Calculated properties

Formula, Case, Functional, Remark, Nuclear quadrupole coupling constant C_Q of ¹⁷O [MHz]
InGaZnO₄ in a low-density amorphous state at 5.24 g/cm³, "O atom (bonded to 2 In and 1 Ga; 3.68 Å from the defect) at an O vacancy (charge +2; the missing O was bonded to 3 In and 1 Zn; nearest metals In at 2.4 Å, In at 2.6 Å, Zn at 2.8 Å, In at 3.2 Å and Zn at 3.3 Å)", LAK on r2SCAN geometries, such values missed their lab check; a learned potential made the glass; includes a lasting rearrangement of the glass, 4.66